{"compound": "Pb₂CdSnTe₄", "space_group": "P4mm", "system": "(110)-oriented surface, 15.8-Å-thick slab", "method": "r2SCAN", "calculated band-gap energy [eV]": 0.00}
{"compound": "CsMoTeO₆", "space_group": "P312", "system": "(112̄0)-oriented surface, 8.0-Å-thick slab", "method": "PET-OMat-S (machine-learned potential)", "surface energy γ [J/m^2]": 0.27}
{"compound": "Cu₃AgBi₂O₈", "space_group": "P1̄", "method": "HSE06", "remark": "doubtful", "calculated band-gap energy [eV]": 0.66}
{"compound": "Bi₂S₂Se", "system": "Br incorporated on the Se sublattice in a sheet, sublattice concentration 1/7", "method": "rMS-RPBEl", "remark": "doubtful: it includes the strain energy of another functional's geometry", "energy of substitution [eV]": 0.42}